First-principles data

antiperovskite CGaMn3, (111)-layered antiferromagnetic order by BLYP -> near-Fermi-level density of states (DOS, window half-width ≈ 0.4 eV) 0.854 states/eV per atom, largest on-site spin moment 1.503 μB; vs experiment: CGaMn3 (cubic, Pm-3m): ordered moment 1.8 μB (for Mn, 4.2 K)
rhombohedral BCNbV (R3m, no. 160), same cell size and shape as VNbCN by BLYP -> average vF 3.787 10⁵ m/s
Al3As2Sb (I-4m2) by DFT-LDA -> lowest optical-branch frequency at the BZ center (negative for an imaginary mode) 71.76 1/cm
B20 NiSi by BLYP -> near-Fermi-level density of states (DOS, window half-width ≈ 0.2 eV) 0.361 states/eV per atom, Voigt–Reuss–Hill shear modulus 25.01 GPa, isotropic Young's modulus in the Voigt–Reuss–Hill (VRH) scheme 71.11 GPa, elastic stiffness constant C11 162.9 GPa, elastic stiffness constant C12 144.5 GPa, elastic stiffness constant C44 47.53 GPa; vs experiment: NiSi (Pnma): Young's modulus 132 GPa (average in polycrystalline thin film)
rhombohedral Ga3O6Y (R3, no. 146), ε_biax = -1% in the (0001) plane by GGA-PBE -> electron band mass 0.29 m_0
zircon-type LuO4V (I41/amd, no. 141), +4.5% [001] uniaxial strain by GGA-PBEsol -> harmonic average of the effective mass of holes over crystal directions 4.086 m_0
tetragonal Al8CaNi4 (I4/mmm, no. 139) by GGA-PBE -> enthalpy of formation -0.53 eV atom⁻¹
NiMo (Pm-3m) by EAM (force field) -> volume 13.7 Å^3/atom
wurtzite AlN (P63mc, no. 186) by r²SCAN -> lowest optical-branch frequency at the BZ center (negative for an imaginary mode) 249.5 1/cm, ε∞ (isotropic average) 4.200, long-wavelength index of refraction (isotropic average) 2.050, linear birefringence (e-ray index minus o-ray index) 0.046; vs experiment: electronic permittivity 4.6, refractive index 2.15 (wurtzite, 300 K, infrared)
monoclinic Mg7O8Zn (P2/m, no. 10) by GGA-PBE -> volume 9.7 Å^3/atom
monoclinic As2Ga4NSb (Pm, no. 6) by GGA-PBEsol -> near-Fermi-level density of states (DOS, window half-width ≈ 0.2 eV) 0.105 states/eV per atom
trigonal AlN3Sc2 (P-3m1, no. 164) by PBE0 -> theoretical electronic band gap 2.19 eV
orthorhombic Ba2CaO9Sn3 (Amm2, no. 38) by rigid-ion Morse (force field) (remark: doubtful) -> lowest optical-branch frequency at the BZ center (negative for an imaginary mode) -45.60 1/cm
Mg2CaHgO4 (R3m), at 20 GPa by PET-OMat-S+D3(BJ) (machine-learned potential) -> volume 10.4 Å^3/atom
orthorhombic Cd2O4Sn (Pbam, no. 55) by MACE-MPA-0 (machine-learned potential) -> enthalpy of formation -1.48 eV atom⁻¹
rhombohedral CoPtSi4 (R-3m, no. 166) by SevenNet-l3i5 (machine-learned potential) -> elastic stiffness constant C44 28.67 GPa